Simulation summary

Task: estimate the PBEsol result for the (100) facet of scandium cobalt iron germanide (ScCoFeGe2) (I-4m2) (film thickness 3.9 Å).
Answer: surface energy 1.71 J/m2

Task: estimate the r2SCAN result for the (010) facet of Ga3Al2PAs4 (Cm) (film thickness 6.0 Å).
Answer: surface energy 0.86 J/m2